[DFT-r2SCAN] MgAlON (Pca2_1, No. 29): dν/dP of the highest-wavenumber mode = 5.0 cm-1/GPa, Grüneisen constant of the highest-frequency vibration = 1.04, lowest Grüneisen parameter among modes from 50 cm-1 upward = -0.72, K = 161 GPa
[DFT-r2SCAN] BaPdF4 (I4/mcm): dν/dP of the highest-wavenumber mode = 7.0 cm-1/GPa, Grüneisen constant of the highest-frequency vibration = 0.85, lowest Grüneisen parameter among modes from 50 cm-1 upward = -3.9, K = 62 GPa